crystal  symmetry  functional  result
Cr9CoB6  I4/m  DFT-r2SCAN  ρ 6.72 g cm⁻³; energy relative to the most stable decomposition products 44 meV/atom; cohesive energy (E_coh) 4.85 eV atom⁻¹; electronic density of states at the Fermi level N(EF) 0.54 per eV per atom
LaAg3Au  P21/m, #11  DFT-r2SCAN  minimum site-exchange energy of two unlike atoms 0.16 eV